We ran r²SCAN+rVV10 on Na(110) deposited on YSi(010) and found that its work of separation is 0.71 J/m², its closest atomic contact across the interface is 3.30 Å and its contact potential across the interface is 0.43 eV. We ran r²SCAN+rVV10 on Sr₄P₂O(001) deposited on CuBSe₂(101) and found that its work of separation is 1.32 J/m², its closest atomic contact across the interface is 2.10 Å and its interface dipole (ID) is -0.86 eV. We ran r²SCAN+rVV10 on Al₄C₃(0001) deposited on KPrS₂(0001) and found that its work of separation is 0.21 J/m², its closest atomic contact across the interface is 3.08 Å and its interface dipole (ID) is 0.46 eV. We ran r²SCAN+rVV10 on AlSb(110) deposited on Cu₂HgGeS₄(110) and found that its work of separation is 1.12 J/m², its closest atomic contact across the interface is 2.26 Å and its interface dipole (ID) is -0.94 eV. When PtSi(011) deposited on Au(111) is calculated with r²SCAN+rVV10, the work of separation is 2.32 J/m², the closest atomic contact across the interface is 2.38 Å and the contact potential across the interface is -0.13 eV. When P-6m2 WN(0001) on Pm-3n Nb3Te(111) is calculated with r²SCAN+rVV10, the work of separation is 5.34 J/m², the closest atomic contact across the interface is 2.66 Å and the contact potential across the interface is 1.70 eV. We ran r²SCAN+rVV10 on Sc₃InN(110) deposited on Cu₂HgGeS₄(110) (remark: this method failed a lab check: work of separation) and found that its work of separation is 3.02 J/m². We ran r²SCAN+rVV10 on AgMg(110) on B-ended ZrB2(0001) (aluminium diboride structure) and found that its work of separation is 3.25 J/m², its metal–substrate work of adhesion W_a (not exceeding 2σ_metal) is 2.18 J/m², its contact angle θ is 0 degrees and its interfacial separation is 2.04 Å. We ran r²SCAN+rVV10 on InP(110) deposited on InAs(110) and found that its work of separation is 1.51 J/m², its minimum atom–atom separation across the interface is 2.56 Å and its interfacial dipole step Δ_dip is 0.12 eV. When MgF₂(100) deposited on Ag₂SO₄(111) is calculated with r²SCAN+rVV10, the work of separation is 0.39 J/m², the closest atomic contact across the interface is 2.13 Å and the interface dipole (ID) is 0.99 eV. We ran r²SCAN+rVV10 on BaS(100) deposited on SnO₂(100) and found that its work of separation is 0.56 J/m², its closest atomic contact across the interface is 2.80 Å and its interface dipole (ID) is -1.98 eV. When hexagonal C(0001) deposited on SiS₂(100) is calculated with r²SCAN+rVV10 (remark: this method failed a lab check: work of separation), the work of separation is 0.16 J/m². When P₂O₅(100) deposited on MgWO₄(110) is calculated with r²SCAN+rVV10, the work of separation is 0.51 J/m², the closest atomic contact across the interface is 2.05 Å and the interface dipole (ID) is -0.41 eV. We ran r²SCAN+rVV10 on F-43m CdTe(110) on P4/nmm SnO(001) and found that its work of separation is 0.20 J/m², its closest atomic contact across the interface is 3.82 Å and its interface dipole (ID) is -0.01 eV. We ran r²SCAN+rVV10 on TiAl₃(112) deposited on Na(110) and found that its work of separation is 1.02 J/m², its closest atomic contact across the interface is 2.94 Å and its contact potential across the interface is 1.27 eV. When CoSi₂(110) deposited on BiGaO₃(001) is calculated with r²SCAN+rVV10 (remark: this method failed a lab check: work of separation), the work of separation is 1.44 J/m².